First-principles data

Calculations on the N-terminated rock-salt TiN(111) / C54 TiSi2(001) junction (bottom first and top last, 7:3 matched surface cells, strain ε_max = 2.3%, close-packed directions offset by 18° from each crystal to the one above, unit cell with a shortest and c longest) with r²SCAN + Landauer transport (remark: this method missed its lab check on sharp joins of pure metals; an idealized interface; it has moments that may be an artifact; a lower structure may exist) yield a resistance–area product (RA) of 2.59 fΩ m², a mean electron reflection probability 1 − ⟨T⟩, incident from the bottom TiN lead of 80.6 %, a R̄ (incident from the upper TiSi2) of 53.1 % and a Landauer conductance per unit area of 0.2580 ×10¹⁵ S/m².

Calculations on AlH2Br/Al3Sc(111) with mixed Al/Sc termination with detailed balance with unit sticking on RPBE//rev-vdW-DF2 (remark: the same calculation in rev-vdW-DF2 missed its lab check on binding energies; some starts fell apart, so it may be short-lived) yield a log10(k_des/s⁻¹) at 200 °C of 5.4, a log10(k_des/s⁻¹) at 300 °C of 7.3 and a log10(k_des/s⁻¹) at 400 °C of 8.6.

Calculations on the reaction SiClN(C(CH3)(NCH3))(CH3)* → Me-amd* + SiCl* on Ru/Si-terminated CsCl-type RuSi(110) (Me-amd: N,N'-dimethylacetamidinate) with RPBE//rev-vdW-DF2 (remark: not checked against measurements) yield a reaction energy for separately adsorbed reactants and products of 0.36 eV.

With HSE06, we obtain for the O_i–Zn_Si pair in Si (silicon) (charge -1, spin 1/2, about Cs symmetry, nucleus: Si with 4 Si at 2.36 to 2.37 Å, 5.56 Å from the atom with the most spin) a local spin population from Voronoi analysis of 0.058 electrons, a local s-channel spin population (PAW-sphere projection) of 0.005 electrons, a net p-electron spin within the atom's projector augmented-wave sphere of 0.015 electrons and an integrated d spin density inside the atomic PAW sphere of 0.003 electrons.

Calculations on the band of the symmetric C-H stretch of CH3 bonded to C (3 modes per cell) at the reacting site after the step O-H* + Hf(NEtMe)4 → O-Hf(NEtMe)3* + HNEtMe on hydroxylated (101) face of α-cristobalite SiO2 with 4.9 OH nm⁻² present as single silanols (cell covering 1.6 square nanometres) with r²SCAN+rVV10 (remark: the product may have lower forms) yield an average length of the stretching bonds of 1.094 angstrom and a Cartesian interatomic force constant along the bond of 29.6 eV/Å².

With r²SCAN+rVV10, we obtain for a freestanding ZrO2 membrane with (001) faces and 6 cation layers, derived from the polar oIII polymorph (Pca2_1) (polar axis along c, uptake of 1 HCl per face per 27 Å² cell, face polarity as cut) (remark: not checked against measurements; the film left that phase as it relaxed, and what it became depends on the search) a cation layer 1–2 spacing (numbering from the +P face) of 2.658 angstrom, a cation layer 2–3 spacing (numbering from the +P face) of 2.649 angstrom, a cation layer 3–4 spacing (numbering from the +P face) of 2.614 angstrom, a cation layer 4–5 spacing (numbering from the +P face) of 2.647 angstrom and a cation layer 5–6 spacing (numbering from the +P face) of 2.660 angstrom.

With TASK, we obtain for a singly coordinated O bonded to one Hf near the a-HfO2/monolayer WS2 interface (2.0 angstroms inside the HfO2 (amorphous) from interface 1) (remark: one site in one model; the same calculation in HSE06 missed its lab check) a (+1/-1) charge transition level above the VBM of monolayer WS2 of 0.02 eV.

Calculations on the ligand transfer F* + HBr → Br* + HF, which hands Br to a top Zn atom (originally bonded to 4 F and 1 O) on fluorinated hexagonal wurtzite (P6_3mc) ZnO(10-10) with 11.9 F/nm² (simulation cell with a 1.34 nm² cross-section parallel to the surface) with RPBE//r²SCAN+rVV10 (remark: not checked against measurements; the surface is metastable, as it has a lower form) yield an adsorption energy before reaction (negative if bound) of 0.29 eV, a reaction energy ΔE = E(separated products) − E(separated reactants) of -0.55 eV, an energy of the adsorbed product state with respect to the separated reactants of -0.32 eV and a product desorption energy of -0.23 eV.

With r2SCAN, we obtain for an O atom (bonded to 4 Zn; 2.77 Å from the defect) at interstitial H (charge -1; as H on metal; nearest metals Zn at 1.6 Å, Zn at 1.7 Å, Zn at 3.2 Å, Zn at 3.2 Å and Zn at 3.2 Å) in amorphous GaZnO_x (Ga/Zn = 1/5) (remark: not checked against measurements; a learned potential made the glass; usually not the lowest form at this charge; without the cell's charged background, about 0.2 eV higher per unit of positive charge; with the core hole its sign may differ) a ΔE_B(O 1s, initial state) with respect to the pristine-film O average of 0.28 eV and an initial-state O 1s core-level shift (CLS) from the same atom's binding energy in the pristine structure of -0.35 eV.

With DD-PBE0 on HSE06 geometries, we obtain for P on N's site in wurtzite GaN in P63mc (charge +1, spin 1/2, about C1 symmetry, nucleus: N with 4 Ga at 1.93 to 1.97 Å, 3.2 Å from the atom with the most spin) a ¹⁴N isotropic hyperfine coupling constant of 5.68 MHz, a nitrogen-14 anisotropic hyperfine parameter (A∥ − a)/2 of 4.66 MHz and a local spin population from Voronoi analysis of 0.087 electrons.

With transition-state theory on r²SCAN+rVV10, we obtain for the reaction MoCl5 → MoCl5* (between the inhibitors) at a full inhibitor layer of benzotriazole (bound by benzotriazole → C6H4N3* + ½ H2; 5.0 per nm²), less one molecule per cell, on bare (100) face of TiN (in-plane cell area 1.78 nm², pressure of the gas 10 Pa) (remark: not checked against measurements; from a constrained structure, not a true saddle; its electronic state is in doubt; the adsorbed precursor is ionized, so this holds only at about one per cell; the product can fall back, so it assumes a further step that takes 1 s; the top may be a constrained point on the way into the layer; with estimated vibrations) a common logarithm of the net per-site reaction rate in s⁻¹ at 250 °C, competition from other reactions ignored of -3.8, a common logarithm of the net per-site reaction rate in s⁻¹ at 400 °C, competition from other reactions ignored of -3.2 and a common logarithm of the net per-site reaction rate in s⁻¹ at 550 °C, competition from other reactions ignored of -3.7.

Calculations on gaseous [BCl2Br]2 with PBE0-D3(BJ) yield a dipole moment of 0.04 D, an energy of the highest occupied molecular orbital of -8.66 eV, a computed HOMO-LUMO energy gap of 6.71 eV, a ZPE of 38.5 kJ/mol, a S°(298 K) of 471 J/(mol K) and a harmonic frequency of the strongest IR band of 893 cm^-1.

With harmonic transition-state theory on r²SCAN+rVV10//rev-vdW-DF2, we obtain for the loss of one I atom from adsorbed MoOI to the Mo(110) surface, leaving MoO* and I* (remark: the same calculation in rev-vdW-DF2 missed its lab check on barriers) a log10(k_1/s⁻¹), forward step, T = 200 °C of 8.8, a log10(k_1/s⁻¹), forward step, T = 300 °C of 9.5, a log10(k_1/s⁻¹), forward step, T = 400 °C of 9.9 and a 300 °C reverse rate constant per site at unit coverages, log10(k/s⁻¹) of 11.6.

Calculations on the layered hexagonal polymorph of AlN (kept unbuckled) containing 8.33% zinc in its cation sublattice and 8.33% oxygen in its anion sublattice (unstressed, disorder represented by a single Al44Zn4N44O4 quasirandom cell) with LDA (remark: not checked against measurements) yield a lattice parameter a of 3.282 angstrom and a unit-cell parameter c of 4.142 angstrom.

With r²SCAN+rVV10, we obtain for diethyl disulfide adsorbed on bare Ru(0001) (1.01 nm² cell) a shortest adsorbate–surface H–Ru distance (H of the adsorbate, Ru of the surface) of 2.16 angstrom and a Bader charge of the adsorbate of 0.00 e.

Calculations on Sc on Pt's site at the coherent twin boundary on (111) in Pt in Fm-3m with RPBE on r²SCAN geometries (remark: not checked against measurements) yield an E_seg at the site nearest the fault plane, negative for binding of -0.012 eV and a minimum segregation energy among sites near the fault, negative if attractive of -0.079 eV.